{"formula": "hexagonal Ba2AuCuAs2", "sg": "P-6m2, hexagonal", "case": "(11-20) surface, 11.0 Å slab", "xc": "vdW-DF-C09", "electron affinity [eV]": 2.96}
{"formula": "monoclinic TlCl2Br", "sg": "Cm, monoclinic", "case": "2D sheet, 2-layer stack", "xc": "vdW-DF-cx", "remark": "doubtful", "electron affinity [eV]": 5.30}
{"formula": "trigonal RbSnInCl6", "sg": "P312, trigonal", "case": "(11-20) surface, 7.0 Å slab", "xc": "MS1", "electron affinity [eV]": 3.07}
{"formula": "CdZn3S2Te2", "sg": "P3m1", "case": "(11-20) surface, 10.3 Å film", "xc": "DFT (PBEsol)", "electron affinity [eV]": 3.86}
{"formula": "Bi2Sb4Se3Te6", "sg": "Cm", "case": "sheet, 1 layer", "xc": "HSE12s", "remark": "doubtful", "electron affinity [eV]": 4.37}
{"formula": "orthorhombic Cd3Zn2Se2Te3", "sg": "Imm2, orthorhombic", "case": "(100) surface, 6.5 Å slab", "xc": "PBEsol+D3(BJ)", "electron affinity [eV]": 4.00}
{"formula": "RbAg3Se2", "sg": "C2/m", "case": "(100) surface, 15.0 Å film", "xc": "r2SCAN+SOC", "electron affinity [eV]": 3.71}
{"formula": "CaHI", "case": "substitutional strontium impurity at the calcium site (SrCa) in a sheet, 12.5% Sr-doped", "xc": "HSE06 hybrid DFT", "electron affinity [eV]": 2.35}